1. Ca2HgSb (Amm2): r²SCAN+rVV10 optical reflectivity R at 450 nm 40 %, optical reflectivity R at 550 nm 46 %, optical reflectivity R at 633 nm 42 %, optical reflectivity R at 650 nm 41 %